When the Au-In compound Au5In (space group R32, rhombohedral) is calculated with DFT (r2SCAN), the density is 16.84 g cm⁻³, the formation energy ΔEcp relative to the most competing phases is 0 meV per atom, the atomization energy per atom is 3.35 eV atom⁻¹ and the N(EF) is 0.29 per eV per atom.
When lithium barium indium antimonide (LiBaInSb2) (space group I-4m2, tetragonal) is calculated with DFT (r2SCAN), the density is 5.51 g cm⁻³, the formation energy ΔEcp relative to the most competing phases is -27 meV per atom and the atomization energy per atom is 3.06 eV atom⁻¹.
We ran DFT (r2SCAN) on sodium gold antimonide (Na5AuSb2) (space group P6_3/mmc, hexagonal) and found that its density is 3.96 g cm⁻³, its formation energy ΔEcp relative to the most competing phases is 18 meV per atom and its atomization energy per atom is 2.28 eV atom⁻¹.
We ran DFT (r2SCAN) on the Er-Pd-In compound Er2Pd5In (space group P4/mmm, tetragonal) and found that its density is 11.37 g cm⁻³, its formation energy ΔEcp relative to the most competing phases is 88 meV per atom and its N(EF) is 0.52 per eV per atom.